Computed values

Si vacancy with N in place of C beside it near the interface of SiO2 on the polar faces of 4H-SiC, 3.2 Å into the 4H-SiC from interface 1, the Si face, (0001), of 4H-SiC against SiO2 / TASK (remark: one site in one model; one charge is only metastable; the defect moves or rebonds away from this site; its rebonding leaves an atom further out short of a bond; a broken-symmetry spin state; the same calculation in HSE06 missed its lab check) / ε(+3/0) − E_VBM, 4H-SiC -0.07 eV